Computed values

Within HSE06, polar orthorhombic Hf₀.₅Zr₀.₅O₂ with both Si substitution (3.12% of cation sites) and uncompensated O-site vacancies (3.12% of O sites) (0 GPa, Zr₁₆Hf₁₅SiO₆₂ quasirandom supercell, single configuration) (remark: not checked against measurements) is found to have a lattice constant a of 5.259 Å, a lattice constant b of 5.028 Å and a lattice constant c of 5.076 Å.
Within PBEsol, YRh3C [Pm-3m] (r2SCAN structure) is found to have a product ρλ of resistivity and mean free path (constant mean free path) of 74.5 ×10⁻¹⁶ Ω m².
the gas-phase dissociative ionization e⁻ + MnOCl2 → MnOCl⁺ (rearranged) + Cl + 2 e⁻ was studied in CCSD(T)//ωB97X-D3(BJ) (remark: not checked against measurements; some of this molecule's thresholds have a large triples correction; spin-contaminated; a ground state's spin is unsure), where its thermochemical threshold energy at 0 K equals 12.91 eV.
the gas-phase reaction Ti(NMe2)3(Me-amd) → Ti(NMe2)2(Me-amd) + NMe2 (Me-amd: N,N'-dimethylacetamidinato) was studied in ωB97M-V//PBE0-D3(BJ) (remark: not checked against measurements), where its bond dissociation enthalpy at 298 K equals 250.0 kJ/mol, its Gibbs energy of reaction at 298 K and 1 bar equals 188 kJ/mol, its Gibbs energy of reaction at 500 K and 1 bar equals 146 kJ/mol and its Gibbs energy of reaction at 700 K and 1 bar equals 104 kJ/mol.
Ti(cyclo[CCHCHCHCH])Cl₃* → TiCl₃* + cyclo[CCHCHCHCH]* on Al-terminated Al₃Ti(110) was studied in harmonic transition-state theory on rev-vdW-DF2 (remark: this method missed its lab check on barriers), where its log10 of the forward rate constant in s⁻¹ (200 °C) equals 6.2, its log10 of the forward rate constant in s⁻¹ (300 °C) equals 7.5, its log10 of the forward rate constant in s⁻¹ (400 °C) equals 8.3 and its log10 of the backward rate constant in s⁻¹ (300 °C, per site at unit coverages) equals 11.8.
The carbon–potassium complex (C(Si)–Kᵢ) in quartz (SiO₂) [P3₂21] (charge +1, C1 symmetry, local vibrational mode: the highest of 4) was studied in RPBE at r2SCAN's lattice (remark: its lab check passed, but had no case like this; may depend on the cell's size and k-points; may lie within the host's longitudinal optical band), where its harmonic wavenumber equals 1213 cm-1.
Within r2SCAN + a Boltzmann size-effect model, L12 Rh₃Nb (monocrystalline with (001) top facet, current flow in the plane of that facet and normal to [100], zero surface specularity) (remark: not checked against measurements; its bulk resistivity comes from a calculation that missed its lab check) is found to have a square-wire resistivity at 295 K (5 nm wide) of 26.9 μΩ cm, a square-wire resistivity at 295 K (10 nm wide) of 17.7 μΩ cm and a square-wire resistivity at 295 K (20 nm wide) of 13.0 μΩ cm.
An O atom (bonded to 3 Ga at 1.85 to 1.89 Å) (the lower in coupling of 2 such) in amorphous Ga-Zn-O with Ga:Zn = 1:1 (undefected host, quenched structure no. 1) was studied in r2SCAN with semicore states (remark: such values missed their lab check; a learned potential made the glass), where its quadrupole coupling C_Q of ¹⁷O equals 4.14 MHz.
Within DD-RSH-CAM, a ruthenium-on-aluminum substitution (Ru(Al)) in α-AlF₃ is found to have an emission width at 300 K (electron capture at charge +1) of 0.93 eV.
the gas-phase reaction TiCpH(NMe2)2 → TiCp(NMe2) + HNMe2 was studied in CCSD(T)//PBE0-D3(BJ) (remark: not checked against measurements; the saddle lies below the separated products; the products need a change of spin), where its activation enthalpy at 298 K (one step) equals 168.5 kJ/mol.
Within ωB97M-V//ωB97X-D3(BJ), the gas-phase silylation Rh(CH2CHCH2)3 + SiHCl3 → Rh(CH2CHCH2)2(SiCl3) + CH3CHCH2 (remark: not checked against measurements) is found to have a reaction enthalpy at 298 K of -88.5 kJ/mol, a Gibbs energy of reaction at 100 °C and 1 bar of -92.4 kJ/mol, a Gibbs energy of reaction at 200 °C and 1 bar of -92.9 kJ/mol, a Gibbs energy of reaction at 300 °C and 1 bar of -93.2 kJ/mol and a Gibbs energy of reaction at 400 °C and 1 bar of -93.4 kJ/mol.
Within r2SCAN+rVV10, a (0001) slab in vacuum with 6 cation layers cleaved from bulk wurtzite ZnO (space group P6_3mc) (bare, faces named by its polarization as cut) (remark: not checked against measurements; the film left that phase as it relaxed, and what it became depends on the search) is found to have a mean cation Bader charge in cation layer 1 (counted from the polarization's positive face) of 1.27 e, a mean cation Bader charge in cation layer 2 (counted from the polarization's positive face) of 1.28 e, a mean cation Bader charge in cation layer 3 (counted from the polarization's positive face) of 1.28 e, a mean cation Bader charge in cation layer 4 (counted from the polarization's positive face) of 1.28 e, a mean cation Bader charge in cation layer 5 (counted from the polarization's positive face) of 1.28 e and a mean cation Bader charge in cation layer 6 (counted from the polarization's positive face) of 1.27 e.
An H atom (of a hydroxyl; nearest O at 1.000 and 1.63 Å; its O has In at 2.21 Å (which has 6 O), In at 2.25 Å (5 O), In at 2.37 Å (6 O)) at interstitial H (charge +1; as a hydroxyl; nearest metals Zn at 2.3 Å, In at 2.6 Å, In at 2.7 Å, In at 2.8 Å and In at 2.9 Å) in non-crystalline In–Ga–Zn oxide with [In]:[Ga]:[Zn] = 5:1:3 was studied in r2SCAN (remark: such values missed their lab check, which had only other elements; a learned potential made the glass), where its quadrupole coupling C_Q of ²H equals 0.193 MHz and its field-gradient asymmetry η equals 0.05.
Interstitial O in zinc-blende AlAs [F-43m] (charge -2, no free-carrier scattering) was studied in r2SCAN + T-matrix and Boltzmann transport (remark: this method missed its lab check on dopants that give free carriers; the defect's scattering is probably a little low), where its lattice thermal conductivity at 300 K (1e17 defects/cm³) equals 100 W/(m K), its lattice thermal conductivity at 300 K (1e18 defects/cm³) equals 96.4 W/(m K), its lattice thermal conductivity at 300 K (1e19 defects/cm³) equals 74.0 W/(m K), its lattice thermal conductivity at 300 K (1e20 defects/cm³) equals 33.8 W/(m K) and its lattice thermal conductivity at 300 K (1e21 defects/cm³) equals 12.1 W/(m K).
A C atom (in C2H6N; bonded to 3 H and N; C-N 1.46 Å) of the adsorbed product of the step Ti(NMe2)4 → Ti(NMe2)3* + NMe2* on Ru(0001), with a quarter layer of O in hcp hollows (2×2) (coverage 0.99 per nm²) was studied in RPBE ΔSCF on r2SCAN+rVV10 geometries (remark: its lab check passed, but had no case like this; the product may have lower forms), where its core-level C 1s binding energy (from the Fermi level, calibrated to one measured line) equals 285.47 eV.
antipolar orthorhombic (Pbca) HfO2 with Fe on 18.8% of the cation sites and compensating vacancies on 4.69% of the O sites (stress-free, one quasi-random Hf26Fe6O61 cell) was studied in r2SCAN+rVV10, where its effective coordination number of Fe equals 5.1, its mean bond length of Fe equals 2.004 Å, its effective coordination number of Hf equals 6.6, its mean bond length of Hf equals 2.123 Å, its effective coordination number of O equals 3.3 and its mean bond length of O equals 2.098 Å.
CH₃C(O)CHC(CH₂)O* dissociation to CH₂C(O)CHC(CH₂)O* + H* at the (211) surface of rhodium was studied in harmonic transition-state theory on RPBE//rev-vdW-DF2, where its log10 of the forward rate constant in s⁻¹ (200 °C) equals 5.0, its log10 of the forward rate constant in s⁻¹ (300 °C) equals 6.4, its log10 of the forward rate constant in s⁻¹ (400 °C) equals 7.3 and its log10 of the backward rate constant in s⁻¹ (300 °C, per site at unit coverages) equals 7.4.
The initial uptake of WF6 after the inhibitor acetylacetone (enol) (100 Pa; a full layer wherever it stays) on bare TiN(100) surface versus an amorphous SiO₂ surface with 4.1 OH per nm² (at 10 Pa precursor) was studied in transition-state theory on r2SCAN+rVV10 (no better than guessing on published processes) (remark: this method missed its lab check on sticking probabilities; first steps on ideal surfaces, not a film's selectivity; one patch of a glass that a learned potential made; the limits are for a further step that takes 1 s or no time; the slab has a lower form; this approach missed its lab check on selectivity; uptake on TiN(100) may be too high), where its lower limit of log10 of the uptake rate on TiN(100) over that on SiO2 (400 °C) equals -7.7, its lower limit of log10 of the uptake rate on TiN(100) over that on SiO2 (550 °C) equals -8.5, its upper limit of log10 of the uptake rate on TiN(100) over that on SiO2 (400 °C) equals -5.8 and its upper limit of log10 of the uptake rate on TiN(100) over that on SiO2 (550 °C) equals -4.7.
a Si dangling bond (backed by two Si and one O) near the interface of HfO2 on Si(001) (0.6 Å into the Si from interface 2, the lower (001) face of Si against HfO2, total charge 0, reaction: Si-H + H′2 → Si-H′ + HH′) was studied in r2SCAN (remark: one path at one site in one model; the reactants have a lower arrangement; the products have a lower arrangement; the same calculation in HSE06 missed its lab check), where its reaction energy (final less initial state) equals 0.32 eV.
the (213) twin boundary in θ-CuAl2 was studied in RPBE (remark: not checked against measurements; sensitive to the k-points; may depend on the cell's size), where its grain boundary energy equals 0.312 J/m².
The reaction HfCp(NMe2)3 → Hf(C5H5)(NMe2)2* + NMe2* (HfCp(NMe2)3 = (cyclopentadienyl)tris(dimethylamido)hafnium) at a full inhibitor layer of CF3COOH (bound by CF3COOH → C2O2F3* + ½ H2; 6.1 per nm²) on clean Cu(111) surface (cell footprint 1.48 nm²) was studied in rev-vdW-DF2//r2SCAN+rVV10 (remark: not checked against measurements; a lower path may exist; from a constrained structure, not a true saddle; the adsorbed precursor is ionized, so this holds only at about one per cell; the inhibitors move aside, over an unknown barrier), where its activation barrier (from the adsorbed state) equals 6.39 eV.
Within ωB97M-V//ωB97X-D3(BJ), a ligand-transfer intermediate in the gas-phase reaction WO₂Cl₂ + BH₃ → WH(O)₂Cl + BH₂Cl (singlet state, old and new bonds both present) (remark: not checked against measurements) is found to have an enthalpy at 298 K relative to the separated reactants of -41.8 kJ/mol.
Within optB88-vdW//rev-vdW-DF2, Ru(dmbd)(CO)2 adsorbed on Al-terminated RuAl(100) (dmbd: 2,3-dimethylbutadiene) (remark: the same calculation in rev-vdW-DF2 missed its lab check) is found to have a formation energy (against Ru(s), CH4(g), H2O(g) and H2(g)) of 6.65 eV.
the gas-phase dissociation AsMe⁺ → As⁺ + CH3 was studied in ωB97M-V//ωB97X-D3(BJ) (remark: not checked against measurements; an atom's spin-orbit lowering may be too small), where its dissociation energy at 0 K equals 3.55 eV.